DFT results

Ni2GaO4 (#227) was studied in r²SCAN+U, where its average on-site harmonic force constant for nickel equals 279 N/m, its average on-site harmonic force constant for gallium equals 281 N/m and its average on-site harmonic force constant for oxygen equals 183 N/m. AgGaSnS4 (I-4) was studied in r²SCAN+rVV10, where its average on-site harmonic force constant for silver equals 51 N/m, its average on-site harmonic force constant for gallium equals 181 N/m, its average on-site harmonic force constant for tin equals 229 N/m and its average on-site harmonic force constant for sulfur equals 141 N/m. Within DFT-r2SCAN, Al4CON2 (I-42m) is found to have an average on-site harmonic force constant for aluminum of 319 N/m, an average on-site harmonic force constant for carbon of 400 N/m, an average on-site harmonic force constant for oxygen of 200 N/m and an average on-site harmonic force constant for nitrogen of 329 N/m. Sr6Mg23 (#225) was studied in DFT-r2SCAN, where its average on-site harmonic force constant for strontium equals 43 N/m and its average on-site harmonic force constant for magnesium equals 46 N/m. AlB2-type yttrium diboride (#191) was studied in DFT-r2SCAN, where its average on-site harmonic force constant for yttrium equals 201 N/m and its average on-site harmonic force constant for boron equals 174 N/m. Within r²SCAN+rVV10, Ba2SnS4 (#14) is found to have an average on-site harmonic force constant for barium of 63 N/m, an average on-site harmonic force constant for tin of 252 N/m and an average on-site harmonic force constant for sulfur of 102 N/m. Mn(H2PO4)2·2H2O (#14) was studied in r²SCAN+U+rVV10, where its average on-site harmonic force constant for manganese equals 142 N/m, its average on-site harmonic force constant for hydrogen equals 224 N/m, its average on-site harmonic force constant for phosphorus equals 1052 N/m and its average on-site harmonic force constant for oxygen equals 437 N/m. La2CoMnO6 (R-3) was studied in r²SCAN+U, where its average on-site harmonic force constant for lanthanum equals 166 N/m, its average on-site harmonic force constant for cobalt equals 219 N/m, its average on-site harmonic force constant for manganese equals 456 N/m and its average on-site harmonic force constant for oxygen equals 166 N/m.